DFT results

two H sitting in one O vacancy of amorphous Ga-Zn oxide having Ga:Zn = 5:1, site average
functional: HSE06 (relaxed in HSE06)
remark: a learned potential made the glass; not checked against measurements
ΔE per H for filling the vacancy from H2(g), q = 0 (empty) → 0 (filled), EF = E_CBM (negative = favorable): 0.25 eV
ΔE per H for filling the vacancy from H2(g), q = +2 (empty) → 0 (filled), EF = E_CBM (negative = favorable): -0.38 eV

V_O–2H complex in low-density a-InGaZnO4 (5.24 g/cm³), site average
functional: r2SCAN meta-GGA
remark: a learned potential made the glass; not checked against measurements
ΔE per H for filling the vacancy from H2(g), q = 0 (empty) → 0 (filled), EF = E_CBM (negative = favorable): 0.03 eV
ΔE per H for filling the vacancy from H2(g), q = +2 (empty) → 0 (filled), EF = E_CBM (negative = favorable): -0.02 eV

O vacancy holding one H in amorphous Ga-Zn oxide (Ga:Zn = 2:1), site average
functional: DD-PBE0
remark: a learned potential made the glass; not checked against measurements
ΔE per H for filling the vacancy from H2(g), q = 0 (empty) → +1 (filled), EF = E_CBM (negative = favorable): 0.62 eV
ΔE per H for filling the vacancy from H2(g), q = +2 (empty) → +1 (filled), EF = E_CBM (negative = favorable): -1.50 eV

single hydrogen atom at an oxygen vacancy site in amorphous In-Ga-Zn oxide, cation ratio In:Ga:Zn = 10:1:1, mean over 3 sites with 2 In and 1 Ga nearby
functional: HSE06 hybrid DFT
remark: a learned potential made the glass; not checked against measurements
ΔE per H for filling the vacancy from H2(g), q = 0 (empty) → +1 (filled), EF = E_CBM (negative = favorable): -0.60 eV
ΔE per H for filling the vacancy from H2(g), q = +2 (empty) → +1 (filled), EF = E_CBM (negative = favorable): -0.20 eV

O vacancy holding one H in amorphous In-Zn oxide (In:Zn = 1:1), site average
functional: HSE06 hybrid DFT
remark: a learned potential made the glass; not checked against measurements
ΔE per H for filling the vacancy from H2(g), q = 0 (empty) → +1 (filled), EF = E_CBM (negative = favorable): -0.59 eV
ΔE per H for filling the vacancy from H2(g), q = +2 (empty) → +1 (filled), EF = E_CBM (negative = favorable): -0.30 eV

an O vacancy holding one H in amorphous In-Ga-Zn oxide (In:Ga:Zn = 4:2:3), mean over sites
functional: DD-PBE0
remark: a learned potential made the glass; not checked against measurements
ΔE per H for filling the vacancy from H2(g), q = 0 (empty) → +1 (filled), EF = E_CBM (negative = favorable): -0.09 eV
ΔE per H for filling the vacancy from H2(g), q = +2 (empty) → +1 (filled), EF = E_CBM (negative = favorable): -0.83 eV

single hydrogen atom at an oxygen vacancy site in amorphous In-Ga-Zn oxide, cation ratio In:Ga:Zn = 1:4:1, site average
functional: r2SCAN meta-GGA
remark: a learned potential made the glass; not checked against measurements
ΔE per H for filling the vacancy from H2(g), q = 0 (empty) → +1 (filled), EF = E_CBM (negative = favorable): -0.40 eV
ΔE per H for filling the vacancy from H2(g), q = +2 (empty) → +1 (filled), EF = E_CBM (negative = favorable): -0.67 eV

O vacancy holding one H in amorphous In-Ga oxide (In:Ga = 1:2), site average
functional: HISS
remark: a learned potential made the glass; not checked against measurements
ΔE per H for filling the vacancy from H2(g), q = 0 (empty) → +1 (filled), EF = E_CBM (negative = favorable): 0.02 eV
ΔE per H for filling the vacancy from H2(g), q = +2 (empty) → +1 (filled), EF = E_CBM (negative = favorable): -1.13 eV

O vacancy occupied by two H in amorphous In-Ga-Zn oxide with In:Ga:Zn = 1:3:6, site average
functional: HSE06 (relaxed in HSE06)
remark: a learned potential made the glass; not checked against measurements
ΔE per H for filling the vacancy from H2(g), q = 0 (empty) → 0 (filled), EF = E_CBM (negative = favorable): 0.06 eV
ΔE per H for filling the vacancy from H2(g), q = +2 (empty) → 0 (filled), EF = E_CBM (negative = favorable): -0.20 eV

single hydrogen atom at an oxygen vacancy site in amorphous In-Ga-Zn oxide, cation ratio In:Ga:Zn = 2:1:2, site average
functional: HISS
remark: a learned potential made the glass; not checked against measurements
ΔE per H for filling the vacancy from H2(g), q = 0 (empty) → +1 (filled), EF = E_CBM (negative = favorable): -0.38 eV
ΔE per H for filling the vacancy from H2(g), q = +2 (empty) → +1 (filled), EF = E_CBM (negative = favorable): -1.01 eV

O vacancy occupied by two H in amorphous In-Ga-Zn oxide with In:Ga:Zn = 4:1:1, site average
functional: HISS
remark: a learned potential made the glass; not checked against measurements
ΔE per H for filling the vacancy from H2(g), q = +2 (empty) → 0 (filled), EF = E_CBM (negative = favorable): 0.20 eV

single hydrogen atom at an oxygen vacancy site in amorphous In-Ga-Zn oxide, cation ratio In:Ga:Zn = 1:2:1, site average
functional: HISS
remark: a learned potential made the glass; not checked against measurements
ΔE per H for filling the vacancy from H2(g), q = 0 (empty) → +1 (filled), EF = E_CBM (negative = favorable): -0.10 eV
ΔE per H for filling the vacancy from H2(g), q = +2 (empty) → +1 (filled), EF = E_CBM (negative = favorable): -1.20 eV